DFT results

HfZrSi2As2 [No. 99], on the lattice of HfZrGe2As2 by r2SCAN → Drude plasma energy (mean over directions) 4.902 eV, Drude plasma energy (in the basal plane) 5.739 eV, Drude plasma energy (along c) 2.494 eV, resistivity times mean free path, ρλ (mean over directions) 15.61 10⁻¹⁶ Ω m², resistivity times mean free path, ρλ (in the basal plane) 11.57 10⁻¹⁶ Ω m², resistivity times mean free path, ρλ (along c) 51.62 10⁻¹⁶ Ω m²
MgTa3C [Pm-3m] by PBEsol → Drude plasma energy (mean over directions) 3.532 eV, resistivity times mean free path, ρλ (mean over directions) 10.80 10⁻¹⁶ Ω m², Poisson's ratio (Hill average) 0.455, longitudinal speed of sound in a polycrystal 4.284 km/s, transverse speed of sound in a polycrystal 1.228 km/s, elastic Debye temperature 165.9 K
Cu3Al [R-3m] by r2SCAN → Drude plasma energy (mean over directions) 7.045 eV, Drude plasma energy (in the basal plane) 6.775 eV, Drude plasma energy (along c) 7.556 eV, resistivity times mean free path, ρλ (mean over directions) 9.721 10⁻¹⁶ Ω m², resistivity times mean free path, ρλ (in the basal plane) 9.852 10⁻¹⁶ Ω m², resistivity times mean free path, ρλ (along c) 9.469 10⁻¹⁶ Ω m²
Cu2Ag [No. 227] by PBEsol → Drude plasma energy (mean over directions) 6.838 eV, resistivity times mean free path, ρλ (mean over directions) 9.389 10⁻¹⁶ Ω m²
ZrRu3B [No. 221] by PBEsol → Drude plasma energy (mean over directions) 4.680 eV, resistivity times mean free path, ρλ (mean over directions) 11.86 10⁻¹⁶ Ω m², Poisson's ratio (Hill average) 0.252, longitudinal speed of sound in a polycrystal 6.824 km/s, transverse speed of sound in a polycrystal 3.928 km/s, elastic Debye temperature 544.0 K
NbGa3 [No. 139], +0.8% uniaxial strain along [001] by r2SCAN (remark: doubtful) → Drude plasma energy (mean over directions) 2.152 eV, Drude plasma energy (along c) 2.317 eV
ScAgGa [No. 44] by r2SCAN → Drude plasma energy (mean over directions) 3.579 eV, resistivity times mean free path, ρλ (mean over directions) 19.78 10⁻¹⁶ Ω m²
TiMo5 [No. 164] by PBEsol → Drude plasma energy (mean over directions) 6.974 eV, Drude plasma energy (in the basal plane) 7.153 eV, Drude plasma energy (along c) 6.602 eV, resistivity times mean free path, ρλ (mean over directions) 7.706 10⁻¹⁶ Ω m², resistivity times mean free path, ρλ (in the basal plane) 7.507 10⁻¹⁶ Ω m², resistivity times mean free path, ρλ (along c) 8.139 10⁻¹⁶ Ω m²
MgSn2 [R32], on the lattice of MgIn2 by PBEsol → Drude plasma energy (mean over directions) 7.931 eV, Drude plasma energy (in the basal plane) 8.492 eV, resistivity times mean free path, ρλ (mean over directions) 8.805 10⁻¹⁶ Ω m², resistivity times mean free path, ρλ (in the basal plane) 8.179 10⁻¹⁶ Ω m²
TiAg2 [No. 63], on the lattice of TiCu2 by PBEsol (remark: doubtful) → Drude plasma energy (mean over directions) 1.542 eV
AuPd2Sn2Sb [No. 166] by r2SCAN → Drude plasma energy (mean over directions) 5.376 eV, Drude plasma energy (in the basal plane) 5.093 eV, Drude plasma energy (along c) 5.901 eV, resistivity times mean free path, ρλ (mean over directions) 14.37 10⁻¹⁶ Ω m², resistivity times mean free path, ρλ (in the basal plane) 16.22 10⁻¹⁶ Ω m², resistivity times mean free path, ρλ (along c) 11.70 10⁻¹⁶ Ω m²
ZrTa2TiSi2 [No. 8] by r2SCAN (remark: doubtful) → Drude plasma energy (mean over directions) 3.870 eV
Ti2TaCu3 [No. 47], on the lattice of Ti2TaAl3 by PBEsol (remark: doubtful) → Drude plasma energy (mean over directions) 5.308 eV
Hf3ZrC [No. 221] by PBEsol → Drude plasma energy (mean over directions) 4.093 eV, resistivity times mean free path, ρλ (mean over directions) 10.10 10⁻¹⁶ Ω m², Poisson's ratio (Hill average) 0.308, longitudinal speed of sound in a polycrystal 4.484 km/s, transverse speed of sound in a polycrystal 2.361 km/s, elastic Debye temperature 297.1 K
MgInCu [No. 129] by PBEsol → Drude plasma energy (mean over directions) 8.213 eV, Drude plasma energy (in the basal plane) 8.562 eV, Drude plasma energy (along c) 7.468 eV, resistivity times mean free path, ρλ (mean over directions) 8.576 10⁻¹⁶ Ω m², resistivity times mean free path, ρλ (in the basal plane) 8.143 10⁻¹⁶ Ω m², resistivity times mean free path, ρλ (along c) 9.597 10⁻¹⁶ Ω m²
InCuSb [No. 216] by r2SCAN → Drude plasma energy (mean over directions) 7.370 eV, resistivity times mean free path, ρλ (mean over directions) 10.54 10⁻¹⁶ Ω m²
TiPdTe4 [No. 164], on the lattice of PtPdTe4 by PBEsol (remark: doubtful) → Drude plasma energy (mean over directions) 2.612 eV, Drude plasma energy (in the basal plane) 2.960 eV, Drude plasma energy (along c) 1.715 eV
Hf3CO2 [No. 139] by r2SCAN (remark: doubtful: two programs disagree under PBEsol) → Drude plasma energy (mean over directions) 6.559 eV, Drude plasma energy (along c) 3.889 eV, resistivity times mean free path, ρλ (mean over directions) 9.461 10⁻¹⁶ Ω m², resistivity times mean free path, ρλ (in the basal plane) 7.563 10⁻¹⁶ Ω m², resistivity times mean free path, ρλ (along c) 19.00 10⁻¹⁶ Ω m²
TiMoGe [No. 25], on the lattice of TiNbGe by PBEsol (remark: doubtful) → Drude plasma energy (mean over directions) 2.696 eV
Sc3Pd2Mg [No. 123], on the lattice of Sc3Pd2Zn by PBEsol → Drude plasma energy (mean over directions) 4.299 eV, Drude plasma energy (in the basal plane) 4.910 eV, Drude plasma energy (along c) 2.688 eV, resistivity times mean free path, ρλ (mean over directions) 11.43 10⁻¹⁶ Ω m², resistivity times mean free path, ρλ (in the basal plane) 9.065 10⁻¹⁶ Ω m², resistivity times mean free path, ρλ (along c) 23.84 10⁻¹⁶ Ω m²
Sr2Cd2SiGe [No. 99], on the lattice of Sr2Mg2SiGe by r2SCAN (remark: doubtful) → Drude plasma energy (mean over directions) 1.665 eV, Drude plasma energy (in the basal plane) 2.015 eV, resistivity times mean free path, ρλ (mean over directions) 110.9 10⁻¹⁶ Ω m², resistivity times mean free path, ρλ (in the basal plane) 76.15 10⁻¹⁶ Ω m², resistivity times mean free path, ρλ (along c) 1279 10⁻¹⁶ Ω m²
Ca2Mg3Au [R-3m] by r2SCAN → Drude plasma energy (mean over directions) 5.481 eV, Drude plasma energy (in the basal plane) 5.446 eV, Drude plasma energy (along c) 5.550 eV, resistivity times mean free path, ρλ (mean over directions) 12.73 10⁻¹⁶ Ω m², resistivity times mean free path, ρλ (in the basal plane) 12.51 10⁻¹⁶ Ω m², resistivity times mean free path, ρλ (along c) 13.19 10⁻¹⁶ Ω m²
InZn5 [No. 123] by PBEsol (remark: doubtful) → Drude plasma energy (mean over directions) 10.14 eV, Drude plasma energy (in the basal plane) 10.45 eV, Drude plasma energy (along c) 9.491 eV, resistivity times mean free path, ρλ (mean over directions) 7.482 10⁻¹⁶ Ω m², resistivity times mean free path, ρλ (in the basal plane) 7.191 10⁻¹⁶ Ω m², resistivity times mean free path, ρλ (along c) 8.140 10⁻¹⁶ Ω m²
CuAl5 [No. 12] by PBEsol (remark: doubtful) → Drude plasma energy (mean over directions) 9.646 eV